DFT results

- Sr₂Al₃Sn [R3̄m]: r²SCAN mean atomic volume 24.7 Å³ per atom
- L12 Mn₃Pt, -1.2% uniaxial strain parallel to [110]: r²SCAN lowest zone-centre optic mode frequency (negative when imaginary) 131.0 1/cm
- Ca3SeSiC2 [Cmmm]: r²SCAN mean atomic volume 25.2 Å³ per atom
- Sc₂TiGeN [P4/mmm]: PBEsol elastic modulus C33 313.2 GPa, elastic modulus C44 69.23 GPa, Poisson's ratio from the Hill-averaged bulk and shear moduli 0.265, v_L (polycrystal) 6.974 km s⁻¹, transverse acoustic velocity v_T in polycrystalline form 3.943 km s⁻¹, Debye temperature derived from elastic moduli 527.4 K
- MgLuNS [P4/mmm]: PET-OMat-S+D3(BJ) (machine-learned potential) mean atomic volume 15.2 Å³ per atom
- Rb₂ZnGeTe₄ [I4̄2m]: r²SCAN (remark: without LO-TO splitting) highest phonon wavenumber at q = 0 (without LO–TO splitting) 232 1/cm
- Y2AgSn [P4/mmm]: HSE06 Debye temperature derived from elastic moduli 244.7 K
- In₂AlGaN₃Sb [Cm]: r²SCAN (remark: doubtful) density of states within about 0.2 eV of the Fermi energy 0.224 states/eV per atom
- BaPtZn₃ [I4mm]: vdW-DF density of states within about 0.2 eV of the Fermi energy 0.472 states/eV per atom
- CdPbO₃ [R3̄]: AK13 calculated E_gap 0.68 eV
- La₂O₂Se [P3̄m1]: r²SCAN lowest zone-centre optic mode frequency (negative when imaginary) 102.1 1/cm, average lattice thermal conductivity at 300 K 10.39 W/m·K, κ_L perpendicular to c at 300 K 11.08 W/m·K, c-axis lattice thermal conductivity at 300 K 8.996 W/m·K, isotropic average of the lattice thermal conductivity tensor at 300 K in the absence of isotopic disorder 10.59 W/m·K
- Sn₄SiGe₅ [R3m]: PET-OMAD-S (machine-learned potential) bulk modulus K 52 GPa
- NaCaScF₆ [P3]: PBEsol bulk modulus K 90 GPa
- CaZrO3 [R-3c]: r²SCAN+D3(BJ) lowest zone-centre optic mode frequency (negative when imaginary) -137.8 1/cm, average high-frequency dielectric constant 4.229, n_avg (long-wavelength limit, mean over directions) 2.057, refractive index difference n_e − n_o -0.044; vs lab value: CaZrO3 (orthorhombic perovskite, Pnma): refractive index 2.05 (at 589 nm, least principal value)
- ZrPt₂Zn [P4/mmm]: HSE06 calculated E_gap 0.00 eV
- TaV3 [Fm-3m]: r²SCAN lowest zone-centre optic mode frequency (negative when imaginary) 172.1 1/cm
- Rb₂HgGeSe₄ [I4̄2m], (100) biaxial strain, ε = -1%: r²SCAN static k value 9.6
- NbRu₂ [I4/mmm]: PBEsol density of states within about 0.2 eV of the Fermi energy 0.852 states/eV per atom, average electron speed at the Fermi level 4.206 10⁵ m/s, shear modulus (VRH average) 74.60 GPa, aggregate Young's modulus Y (VRH) 204.7 GPa, elastic modulus C11 502.0 GPa, elastic modulus C12 118.2 GPa
- LiBa₄CuC₂O₁₀ [I4̄2m], -0.75% uniaxial strain parallel to [100]: PET-OMAD-S+D3(BJ) (machine-learned potential) mean atomic volume 13.4 Å³ per atom
- HfS [I4₁md], (001) biaxial strain, ε = -3%: AM05 E_strain 32.85 meV per atom, half-trace of the in-plane stress tensor (compression negative) -10.98 GPa
- Ba2ZnCd [Fm-3m]: SevenNet-0 (machine-learned potential) enthalpy of formation -0.29 eV/atom
- GeTiO₄ [Cmmm]: PBEsol mean atomic volume 10.0 Å³ per atom
- SnIrF₆ [R3̄], using the PbIrF₆ cell parameters: r²SCAN (remark: without LO-TO splitting) highest phonon wavenumber at q = 0 (without LO–TO splitting) 471 1/cm
- SnSTe [P6₃mc]: HSE06 (remark: doubtful: it includes the strain energy of another functional's geometry) enthalpy of formation -0.12 eV/atom